Calculated properties

Crystal, Space group, System, Theory, Remark, Lowest ω_opt(Γ) (< 0 if imaginary) [cm⁻¹]
Li3SO4F, P-43m, -, PBEsol, -, 72.98
Nb11W, Immm, -, PET-MAD-S 1.6 (machine-learned potential), -, 84.25
V3W4, R-3, -, PET-OMAD-S (machine-learned potential), -, 125.7
CrNi2Ga, P4/mmm, -, r²SCAN, -, 168.0
VPd7, Fm-3m, -, PBEsol, -, 46.21
Ti2Cu3Ga, Cmmm, -, r²SCAN, doubtful, 116.0
Ba2AlO4, I4/mmm, -, HSE06, -, 97.15
TiCuPtAl, F-43m, -, PBEsol, -, 95.24
Hg3PdGa2Al3, P-62m, -, r²SCAN, -, 29.74
ordered In0.8Ga0.2N, I-4, -, SevenNet-l3i5+D3(BJ) (machine-learned potential), -, 115.8
Mg3Zn2Se2Te3, Imm2, -, PET-OMat-S (machine-learned potential), -, 36.71
Ti3Ru3Si2Ge, P-6, -, MACE-MPA-0 (machine-learned potential), doubtful: it relaxed to a cell whose proportions differ from the given one's by over 8%, 96.21
Y5ScFe2O2, Amm2, -, MACE-MPA-0 (machine-learned potential), -, 61.02
ScTiGeN, P-3m1, -, PBEsol, -, 90.40
C3H5AuIN, P21/m, -, rVV10, -, 17.26
ZrSiGe2, Pmm2, -, HSE06, -, -94.18
Y2ZnSnO6, C2/m, -, SevenNet-l3i5+D3(BJ) (machine-learned potential), -, -100.6
Al2Hf2O7, C2/m, -, MACE-MPA-0 (machine-learned potential), -, -42.83
Au3Al5, Pmmm, -, EAM (force field), -, 57.67
ThBi, R-3m, -, PBEsol, -, 50.23
Cd2SnSSe2, P-3m1, -, PET-MAD-S 1.6 (machine-learned potential), -, 58.04
Ni2Cu2InSb, P-6m2, -, PBEsol, -, 22.11
FeRh4ZnSn2, P4/mmm, -, MACE-MPA-0 (machine-learned potential), not the ground state, 99.70
KAl6, Pm-3m, -, N12, -, 18.15
Sc6Cu2ZnAg3, I4mm, -, SevenNet-l3i5 (machine-learned potential), -, 21.47
Sr3Al3Ge2NbO14, P321, -, MACE-MPA-0 (machine-learned potential), -, 62.94
KAgH3, I4/mmm, -, PBEsol, -, 82.39
TiAgZn6, P4/mmm, -, PET-MAD-S 1.6 (machine-learned potential), -, 93.91
RbLiCdSe2, I-4m2, -, LDA, -, 58.40
TaSSe, -, "two-dimensional structure, +3% uniaxial strain along a shortest lattice vector, other dimensions held", PET-OMat-S (machine-learned potential), -, 153.4
ordered AlP0.4As0.6, I-4m2, -, PET-MAD-S 1.6 (machine-learned potential), -, 79.33
Cd2Pt6Si, C2/m, -, PBEsol, -, 49.10